When Ce1 Cr1 O1 S2 (C2/m, No. 12) is calculated with DFT-r2SCAN, the log moment slope with log volume is 0.29 and the hydrostatic bulk modulus is 109 GPa.
We ran DFT-r2SCAN on Hf2 Sc1 Zn9 (R$\bar{3}$m, No. 166) and found that its log moment slope with log volume is 0.19 and its hydrostatic bulk modulus is 110 GPa.